{"formula": "reaction Ru(C2H5)Cp(CO)2* → Ru(cyclo[CCHCHCHCH])(C2H5)(CO)2* + H* on Ru(0001) precovered with 3.1 C2H5 per nm²", "case": "1.59 nm² cell", "xc": "harmonic transition-state theory on RPBE//rev-vdW-DF2", "remark": "may be too fast, as any rise to the separated fragments isn't counted", "log10 of the reaction probability per collision from the gas (300 °C, if the layer doesn't block it)": -15.7}
{"formula": "reaction Rh(cod)(Cp)* → Rh(cyclo[CCHCHCHCH])(cod)* + H* on Rh(111) precovered with 5.7 NH per nm²", "case": "1.57 nm² cell, cod: 1,5-cyclooctadiene", "xc": "harmonic transition-state theory on rev-vdW-DF2", "remark": "this method missed its lab check on clean surfaces' barriers; any barrier to entering the layer is left out; may be too fast, as any rise to the separated fragments isn't counted", "log10 of the reaction probability per collision from the gas (300 °C, if the layer doesn't block it)": -2.7}